DFT results

| Crystal | Case | Functional | Remark | Result |
|---|---|---|---|---|
| CH3CC on Si-terminated NiSi2(111) | - | rev-vdW-DF2 | this method missed its lab check | formation energy referenced to gas-phase CH4 and H2 4.06 eV |
| amorphous In-Ga-Zn oxide (In:Ga:Zn = 2:1:2) | H atom (of a hydroxyl; nearest O at 0.995 and 1.67 Å; its O has Zn at 2.10 Å (which has 4 O), In at 2.19 Å (6 O), In at 2.19 Å (5 O)) at interstitial H (charge -1; as a hydroxyl; nearest metals In at 2.6 Å, Zn at 2.7 Å, In at 2.7 Å, In at 2.7 Å and In at 2.8 Å) | LAK on r2SCAN geometries | such values missed their lab check, which had only other elements; a learned potential made the glass; it may ionize in a larger cell; metals trap two of the electrons, and in HSE06 such forms are almost never as stable as charge +1; includes a lasting rearrangement of the glass | ²H C_Q 0.199 MHz; asymmetry η_Q of the quadrupole coupling tensor 0.07 |